{"formula": "β-CoGa", "case": "Na substituting for Co, 1 in 16", "xc": "r²SCAN", "remark": "doubtful", "spin polarization near EF [%]": 15.10, "net spin magnetisation per cell [Bohr magnetons]": 5.544, "largest single-site spin moment (m_max) [Bohr magnetons]": 0.944}
{"formula": "Ni2Cu4Al", "sg": "R3m", "case": "(11-20) surface, 6.4 Å film", "xc": "r²SCAN", "spin polarization near EF [%]": -37.64}